Computed values

formula	symmetry	case	method	nearest-neighbour Be–Te distance, charge state -1 [Å]	distance of the Be atom from the lattice site, charge -1 [Å]
rhombohedral Bi2Te3	R-3m	Be substitutional on Bi	HSE06	2.40	1.19